DFT results

Within r2SCAN, an ordered alloy formed by replacing 1 out of every 2 Ge atoms with Sn in germanium (#227) (cell formula GeSn, SG F-43m, charge 0, tensile axis [111], other σ_ij = 0) is found to have a distance between the Ge-Sn neighbours that the load stretches most (at 0% tensile strain) of 2.656 Å, a distance between the Ge-Sn neighbours that the load stretches most (at 1% tensile strain) of 2.671 Å, a distance between the Ge-Sn neighbours that the load stretches most (at 2.5% tensile strain) of 2.694 Å, a distance between the Ge-Sn neighbours that the load stretches most (at 5% tensile strain) of 2.738 Å, a distance between the Ge-Sn neighbours that the load stretches most (at 7.5% tensile strain) of 2.786 Å and a distance between the Ge-Sn neighbours that the load stretches most (at 10% tensile strain) of 2.837 Å.